Computed values

[PBEsol] 4H diamond (carbon): θD from the mean sound velocity = 2234 K [experimental value: C (diamond, Fd-3m): Debye temperature = 1850 K (300 K, calorimetric)]
[PBEsol] AuAg2Sn [P-3m1]: θD from the mean sound velocity = 175.4 K
[PBEsol] AlBAs2 [P-4m2]: θD from the mean sound velocity = 475.0 K
[PBEsol] rhombohedral aluminium carbide [R-3m], P = 10 GPa: θD from the mean sound velocity = 933.6 K
[PET-OMAD-S (machine-learned potential)] YRu2Si2 [Fmmm]: θD from the mean sound velocity = 415.2 K
[PBEsol] barium digermanide [P-3m1]: θD from the mean sound velocity = 253.1 K
[LDA] InBN2 [P-4m2]: θD from the mean sound velocity = 666.3 K
[r2SCAN] TiTaW2 [P4/mmm]: θD from the mean sound velocity = 274.3 K
[PBEsol] NbSiC2 [P-4m2]: θD from the mean sound velocity = 460.8 K
[LDA] Al2NP [R-3m]: θD from the mean sound velocity = 596.2 K
[r2SCAN] HfTiCN [P4/mmm]: θD from the mean sound velocity = 682.0 K
[PBEsol] marcasite-type ruthenium diphosphide [Pnnm]: θD from the mean sound velocity = 656.0 K
[PET-OMat-S (machine-learned potential)] GaAl2P2N [Cm]: θD from the mean sound velocity = 542.6 K
[PBEsol] AlB2-type molybdenum diboride, P = 15 GPa: θD from the mean sound velocity = 810.8 K [experimental value: MoB2 (phase not stated) at ambient pressure: Debye temperature = 534 K (calorimetric, low-temperature heat capacity)]
[LDA] GaAl2P2Sb [P3m1]: θD from the mean sound velocity = 398.0 K
[PBEsol] γ-CuTi-type TiAg: θD from the mean sound velocity = 314.3 K